{"compound": "Tl₂AuNbO₄ (thallium gold niobium oxide)", "space_group": "P4/mmm, #123", "method": "HSE", "calculated band gap [eV]": 1.6}
{"compound": "Ba3Tm2O6", "space_group": "C2/m", "method": "HSE", "remark": "4f levels left out", "calculated band gap [eV]": 4.0}